First-principles data

[PBE] In5NAs4 (R3m), +6.75% shear strain between [0001] and [1-100]: average DOS within approximately ±0.2 eV of the Fermi level = 0.098 states/eV per atom, E_strain = 7.757 meV/atom, stress in shear = 1.343 GPa
[PBE] HfSc3N4 (Pm-3m), +3% strain applied along the [001] axis: average DOS within approximately ±0.2 eV of the Fermi level = 0.150 states/eV per atom, E_strain = 10.99 meV/atom, uniaxial normal stress (compression negative) = 9.788 GPa